Calculated properties

monoclinic hafnium oxide, defect pair of Cu in an interstitial position and Lu on the Hf site, charge +1, spin 1/2, about C1 symmetry, nucleus: Cu with 4 O at 1.90 to 1.92 Å and 2 Hf at 2.55 Å, part of the defect and with the most spin by PBEsol on HSE06 geometries → spin-up minus spin-down electron count in the atom's Voronoi cell 0.506 electrons
4H-silicon carbide, defect pair of Sc on the Si site and Cl on the C site, 4H polytype, charge +1, spin 1/2, on the quasi-cubic site of C and the quasi-cubic site of Si, about Cs symmetry, nucleus: Cl with 3 Si at 2.24 to 2.53 Å and 1 Sc at 2.49 Å, part of the defect, 2.53 Å from the atom with the most spin by PBEsol on HSE06 geometries → spin-up minus spin-down electron count in the atom's Voronoi cell 0.024 electrons